First-principles data

NiAs-type ScTe (P63/mmc) was studied in r2SCAN meta-GGA, where its E_f equals -1.35 eV/atom.